Simulation summary

DFT-PBEsol run on Sc4Pd2Al (R-3m), (0001) surface, 22.0 Å film finished: workfunction = 2.74 eV
hybrid DFT (HSE06) run on FeCo₅Al₆ (#65), (010) slab, 12.0 Å film finished: workfunction = 4.67 eV
DFT (r2SCAN) run on TlInF₃ (#139), (101) slab, 12.7 Å film (remark: doubtful) finished: workfunction = 4.40 eV
DFT (r2SCAN) run on LaRhPdSbAs (#129), (100) slab, 13.4 Å film finished: workfunction = 4.15 eV
DFT-PBEsol run on SrCaAuAg, (110) film, about 8 Å thick, with Hg for the outermost Ag finished: workfunction = 2.90 eV
hybrid DFT (HSE06) run on Ru₅Pt₄ (#139), (001) slab, 5.7 Å film finished: workfunction = 5.08 eV
r2SCAN+SOC run on LaRhGa (#194), (112̄0) slab, 4.4 Å film finished: workfunction = 2.96 eV
HISS run on YGeS (#139), (100) slab, 3.7 Å film finished: workfunction = 4.56 eV
HSE12 run on TaH₂, (111) thin film, about 10 Å thick, with Cl for the outermost H finished: workfunction = 3.55 eV
DFT-PBEsol run on CaPtZn₃, (110) thin film, about 10 Å thick ({112} on the underlying tetragonal axes), with Ba for the outermost Ca finished: workfunction = 2.90 eV
DFT-PBEsol run on Mn₃Sn, (101̄0) thin film, about 9 Å thick, with Pt for the outermost Sn (remark: doubtful) finished: workfunction = 4.95 eV
r2SCAN+SOC run on Nb4V2Mo3 (P-3m1), (10-10) surface, 7.8 Å film finished: workfunction = 3.83 eV
WC run on YCoAl₂ (#63), (001) slab, 14.0 Å film finished: workfunction = 3.80 eV
DFT (r2SCAN) run on Cr₂Pt₆B, (111) thin film, about 14 Å thick (on the ordered crystal's own axes), with V for the outermost Cr finished: workfunction = 5.50 eV
hybrid DFT (HSE06) run on Nb₃C₂ (#167), (0001) slab, 10.0 Å film finished: workfunction = 4.77 eV
hybrid DFT (HSE06) run on Ti₃Zn₂N (#213), (001) slab, 8.4 Å film finished: workfunction = 3.72 eV
DFT (r2SCAN) run on Mg₆Pt₂Ag (#164), (101̄0) slab, 15.9 Å film finished: workfunction = 3.40 eV
PBEsol+D3(BJ) run on BaGaAl (#187), (112̄0) slab, 17.7 Å film finished: workfunction = 3.13 eV
rev-vdW-DF2 run on HfZr₃CN₃ (#99), (110) slab, 11.4 Å film finished: workfunction = 2.85 eV
DFT (r2SCAN) run on In₂Te, (110) thin film, about 12 Å thick, with Tl for the outermost In finished: workfunction = 4.16 eV
hybrid DFT (HSE06) run on Ca3InGa, (001) film, about 8 Å thick ({110} on the underlying tetragonal axes) finished: workfunction = 3.22 eV
DFT (r2SCAN) run on Cr₂C (#166), (112̄0) slab, 4.1 Å film finished: workfunction = 4.06 eV
DFT-PBEsol run on Sc6RuGa2 (P-62m), (10-10) surface, 19.8 Å film finished: workfunction = 3.37 eV
DFT-PBEsol run on CaCo₂As₂ (#129), (100) slab, 6.1 Å film finished: workfunction = 3.98 eV
hybrid DFT (HSE06) run on ScZrSnC (P63mc), (11-20) surface, 6.7 Å film finished: workfunction = 3.08 eV
AM05 run on Si₄C (#166), (112̄0) slab, 3.5 Å film finished: workfunction = 4.50 eV
SOGGA run on IrGe (#62), (100) slab, 13.9 Å film finished: workfunction = 4.78 eV
vdW-DF3-opt2 run on WMoSiGe₃ (#8), (010) slab, 9.8 Å film finished: workfunction = 4.97 eV
DFT-PBEsol run on Ti₅VIr₆ (#71), (001) slab, 12.1 Å film finished: workfunction = 4.57 eV
BEEF-vdW run on oP10-CrB₄, (001) slab, 8.5 Å film finished: workfunction = 4.97 eV
SOGGA run on Sr3Ga4 (Immm), (100) surface, 10.7 Å film finished: workfunction = 2.95 eV
DFT (r2SCAN) run on Sc₂AsSe, (112̄0) thin film, about 10 Å thick ({110} on the underlying cubic axes), with Lu for the outermost Sc finished: workfunction = 3.05 eV